{"compound": "Ti2V4W3", "space_group": "P-3m1", "method": "GGA-PBEsol", "lowest optical phonon frequency at Γ (imaginary shown as negative) [1/cm]": 89.50}
{"compound": "Sc4CS3", "space_group": "I4/mmm", "system": "(100) surface, 12.6 Å film", "method": "HISS", "electron work function [eV]": 2.46}
{"compound": "B19 TiPd", "space_group": "Pmma", "system": "Nb substituting for Ti, 1 in 16", "method": "GGA-PBEsol", "density of states within about 0.4 eV of the Fermi energy [states/eV per atom]": 1.152}
{"compound": "Zn2SnSiP4", "space_group": "I-4, No. 82", "system": "Si-site In (In_{Si}), substituted fraction x = 1/5", "method": "HSE", "calculated E_gap (HOMO-LUMO) [eV]": 0.000}